Computed values

hexagonal La2Si3O9 (P63/m)
functional: r2SCAN+rVV10
total magnetic moment per atom: 0.00 μ_B/atom

CaTb2S4 (Fd-3m)
functional: DFT-HSE06
remark: 4f levels left out
calculated lowest direct bandgap: 3.42 eV

monoclinic V5S8 (C2/m)
functional: r2SCAN+rVV10
shear modulus of elasticity: 54 GPa
Young modulus: 130 GPa

orthorhombic Hf2GaSi (Amm2)
functional: DFT-r2SCAN
total magnetic moment per atom: 0.00 μ_B/atom

trigonal LuTiSbO6 (P312)
functional: DFT-HSE06
calculated lowest direct bandgap: 4.76 eV
mass density: 6.69 g/cm³
formation energy with respect to competing phases: 22 meV atom⁻¹

ZrNb3C4 (R-3m)
functional: linear response in PBEsol
electron-phonon mass enhancement parameter λ: 0.72

trigonal NaSbTeO6 (P-31c)
functional: DFT-r2SCAN
V/N: 13.4 Å³/atom

cubic Fe7Pt (Im-3m)
functional: DFT-r2SCAN
maximum atomic magnetic moment μ_max: 2.95 μB
saturation magnetic polarisation J_s: 2.33 T
magnitude of the spin polarisation of the Fermi-level density of states: 24 %
ferromagnetic stabilization energy relative to the lowest competing magnetic order: 188 meV per magnetic atom

tetragonal Rb2HgSnTe4 (I-42m)
functional: DFT-HSE06
calculated lowest direct bandgap: 1.78 eV
mass density: 5.49 g/cm³
formation energy with respect to competing phases: -6 meV atom⁻¹

Ca2VO3 (C2/m)
functional: r2SCAN+U
mass density: 4.03 g/cm³
formation energy with respect to competing phases: 35 meV atom⁻¹

1T-GeS2
functional: DFT-r2SCAN
r2SCAN λ_ep at 0.1 e⁻/atom doping: 0.56
ω_log (r2SCAN, electron doping of 0.1 e/atom): 21.3 meV
superconducting critical temperature T_c at an electron doping of 0.1 per atom (anisotropic theory, r2SCAN): 4.0 K
SC transition temperature (r2SCAN, electron-doped, 0.1 e⁻/atom): 4.0 K

trigonal Mg2ZnAs2 (P3m1)
functional: HISS
calculated bandgap energy E_g from HISS: 1.42 eV
calculated excess of the smallest direct bandgap over the fundamental bandgap at the HISS level: 0.35 eV

monoclinic SrAl2O4 (P21/c), temperature: 300, mass of: Sr, mass: 23.0
functional: Boltzmann equation in r2SCAN, with Sr's mass set to 23
relative coherence contribution to the lattice thermal conductivity at 300 K (BTE, r2SCAN, one element's mass changed): 26.60 %
r2SCAN BTE 4ph share of heat-carrying phonon scattering at T = 300 K with mass substitution on one element: 11.3 %
phonon mean free path at 50% cumulative lattice thermal conductivity at 300 K (BTE, r2SCAN, one element's mass changed): 28.4 nm
lattice thermal conductivity along the a axis at 300 K from the Boltzmann transport equation in r2SCAN with the atomic mass of one element changed: 3.13 W/(m K)
κ_l,b (300 K, BTE, r2SCAN, mass substitution on one element): 3.45 W/(m K)
lattice thermal conductivity along the c axis at 300 K (BTE, r2SCAN, one element's mass modified): 3.20 W/(m K)

BiS2 (C2/m), scheme: MBD-FI, parts: layers
functional: HSE06+MBD-FI (on r2SCAN+D4's structures)
HSE06 exfoliation energy per unit area with many-body dispersion (MBD-FI): 20.3 meV Å⁻²

rhombohedral Zr5Al2C3 (R-3m)
functional: DFT-PBEsol
ρ(300 K): 24.8 μΩ cm

Re2SbO6 (C2/c)
functional: DFT-r2SCAN
mass density: 9.01 g/cm³
formation energy with respect to competing phases: -14 meV atom⁻¹
energy of cohesion: 5.47 eV atom⁻¹
DOS at the Fermi level: 0.24 per eV per atom